First-principles data

We ran r²SCAN on interstitial Li in Sr4Bi6O19 (I23) and found that its partial atomic volume of a single added Li atom is 11.2 Å3 and its net cell magnetic moment change ΔM for one added Li atom is 0.00 μB.
We ran r²SCAN on a Li interstitial defect in ZnIn2GeN4 (I-42m, no. 121) and found that its partial atomic volume of a single added Li atom is 9.6 Å3 and its net cell magnetic moment change ΔM for one added Li atom is 0.00 μB.
We ran r²SCAN on a Li interstitial defect in Hg2SnSiP4 (I-4, no. 82) and found that its partial atomic volume of a single added Li atom is 16.9 Å3 and its net cell magnetic moment change ΔM for one added Li atom is 0.00 μB.
We ran r²SCAN on a Li interstitial defect in Mg2InSbN4 (Pmn2_1, no. 31) and found that its partial atomic volume of a single added Li atom is 8.9 Å3 and its net cell magnetic moment change ΔM for one added Li atom is 0.00 μB.
We ran r²SCAN on a Li interstitial defect in inverse spinel zinc orthostannate (Imma, no. 74) and found that its partial atomic volume of a single added Li atom is 11.3 Å3 and its net cell magnetic moment change ΔM for one added Li atom is 0.00 μB.
We ran r²SCAN on a Li interstitial defect in MgRu2O6 (P4_2/mnm, no. 136) and found that its partial atomic volume of a single added Li atom is 2.2 Å3 and its net cell magnetic moment change ΔM for one added Li atom is 0.00 μB.
We ran r²SCAN on a Li interstitial defect in ZnBeGe2N4 (I-4, no. 82) and found that its partial atomic volume of a single added Li atom is 10.7 Å3 and its net cell magnetic moment change ΔM for one added Li atom is 0.00 μB.
When a Li interstitial defect in SrGa4O7 (C2/c, no. 15) is calculated with r²SCAN, the partial atomic volume of a single added Li atom is 3.1 Å3 and the net cell magnetic moment change ΔM for one added Li atom is 0.00 μB.
When interstitial Li in Ca2SnO4 (Pbam) is calculated with r²SCAN, the partial atomic volume of a single added Li atom is 11.2 Å3 and the net cell magnetic moment change ΔM for one added Li atom is 0.00 μB.
When a Li interstitial defect in Cd2Zn2Te3Se (C2, no. 5) is calculated with r2SCAN+rVV10, the partial atomic volume of a single added Li atom is 19.1 Å3 and the net cell magnetic moment change ΔM for one added Li atom is 0.00 μB.
We ran r²SCAN on interstitial Li in RuSi2 (Cmce) and found that its partial atomic volume of a single added Li atom is 8.8 Å3 and its net cell magnetic moment change ΔM for one added Li atom is 0.00 μB.
When interstitial Li in Sc4In2O9 (P-3c1) is calculated with r²SCAN, the partial atomic volume of a single added Li atom is 8.0 Å3 and the net cell magnetic moment change ΔM for one added Li atom is 0.00 μB.